We ran rev-vdW-DF2 on an ordered monolayer of the phosphonic acid C11H25O4P (R-PO(OH)2 → RPO3H* + ½ H2, R = 11-hydroxyundecyl) on bare Pt(111) (remark: this kind of calculation missed its lab check; at one density or more, includes a rearrangement of the surface) and found that its molecular areal density of lowest energy per molecule (candidates 3.75, 4.28 and 5) is 3.75 molecules/nm². We ran optB88-vdW on rev-vdW-DF2 geometries on an ordered monolayer of the sulfonic acid C6H6O3S (R-SO3H → RSO3* + ½ H2, R = phenyl) on bare Rh(111) (remark: this kind of calculation missed its lab check) and found that its molecular areal density of lowest energy per molecule (candidates 3.22, 4.02 and 4.6) is 4.02 molecules/nm². We ran rev-vdW-DF2 on an ordered monolayer of the amine C8H19N (R-NH2 → RNH2*, R = octyl) on bare Ni(111) (remark: this kind of calculation missed its lab check; at one density or more, not every molecule is bonded to the surface) and found that its molecular areal density of lowest energy per molecule (candidates 3.85, 4.81 and 5.5) is 3.85 molecules/nm². When an ordered monolayer of the sulfonic acid C18H38O3S (R-SO3H → RSO3* + ½ H2, R = octadecyl) on bare W(110) is calculated with r2SCAN+rVV10 on rev-vdW-DF2 geometries (remark: this kind of calculation missed its lab check), the molecular areal density of lowest energy per molecule (candidates 3.54, 4.04 and 4.72) is 4.72 molecules/nm². We ran BEEF-vdW on rev-vdW-DF2 geometries on an ordered monolayer of the phosphonic acid C11H26NO3P (R-PO(OH)2 → RPO3H* + ½ H2, R = 11-aminoundecyl) on bare Au(111) (remark: this kind of calculation missed its lab check; without the herringbone reconstruction) and found that its molecular areal density of lowest energy per molecule (candidates 3.43, 3.92 and 4.58) is 3.43 molecules/nm². We ran r2SCAN+rVV10 on rev-vdW-DF2 geometries on an ordered monolayer of the phosphonic acid C6H6F9O3P (R-PO(OH)2 → RPO3H* + H*, R = 1H,1H,2H,2H-perfluorohexyl, H* on a surface anion) on clean (001) surface of monoclinic WO₃ (remark: this kind of calculation missed its lab check; at one density or more, protons moved, so the layer isn't quite the equation's product) and found that its packing density with the lower energy per molecule (1.84 vs. 3.69) is 1.84 molecules/nm². We ran rev-vdW-DF2 on an ordered monolayer of the carboxylic acid C8H8O2 (R-COOH → RCOO* + ½ H2, R = benzyl) on clean RuAl(110) (remark: this kind of calculation missed its lab check; r2SCAN+rVV10's magnetism here may be an artefact; at one density or more, a ring has leant over, and binds through its carbons) and found that its packing density with the lower energy per molecule (3.19 vs. 3.99) is 3.19 molecules/nm². We ran optB88-vdW on rev-vdW-DF2 geometries on an ordered monolayer of the sulfonic acid C4H10O3S (R-SO3H → RSO3* + H*, R = butyl, H* on a surface anion) on clean AlN(10-10) (remark: this kind of calculation missed its lab check) and found that its molecular areal density of lowest energy per molecule (candidates 2.59, 3.24 and 4.32) is 3.24 molecules/nm². We ran rev-vdW-DF2 on an ordered monolayer of the thiol C7H8S (R-SH → RS* + H*, R = benzyl, H* on a surface anion) on bare monoclinic ZrO2(-111) (remark: this kind of calculation missed its lab check; at one density or more, protons moved, so the layer isn't quite the equation's product) and found that its packing density with the lower energy per molecule (2.25 vs. 4.51) is 2.25 molecules/nm². When an ordered monolayer of the thiol C8H18S (R-SH → RS* + H*, R = octyl, H* on a surface anion) on clean MgO(100) is calculated with r2SCAN+rVV10 on rev-vdW-DF2 geometries (remark: this kind of calculation missed its lab check; at one density or more, protons moved, so the layer isn't quite the equation's product), the molecular areal density of lowest energy per molecule (candidates 3.25, 3.79 and 4.55) is 4.55 molecules/nm². We ran r2SCAN+rVV10 on rev-vdW-DF2 geometries on an ordered monolayer of the thiol C12H10S (R-SH → RS* + ½ H2, R = biphenyl-4-yl) on bare NiAl(110) (remark: this kind of calculation missed its lab check) and found that its packing density with the lower energy per molecule (3.46 vs. 4.33) is 4.33 molecules/nm². We ran r2SCAN+rVV10 on rev-vdW-DF2 geometries on an ordered monolayer of the phosphonic acid C6H7O3P (R-PO(OH)2 → RPO3* + H2, R = phenyl) on adsorbate-free Ag(111) surface (remark: this kind of calculation missed its lab check) and found that its molecular areal density of lowest energy per molecule (candidates 3.47, 3.97 and 4.63) is 3.47 molecules/nm².